Computed values

According to DD-RSH-CAM, F substituting for Se (FSe) in antimonselite (Sb2Se3) (substitutional on Wyckoff letter c (multiplicity 4), antimony coordination number 3, mean neighbour distance 2.87 Å) has a distance from the F atom to its nearest neighbour, Sb (charge +1) of 1.95 Å, a displacement of the F atom from the lattice site (charge +1) of 0.74 Å, a distance from the F atom to its nearest neighbour, Sb (charge -1) of 1.97 Å and a displacement of the F atom from the lattice site (charge -1) of 1.16 Å.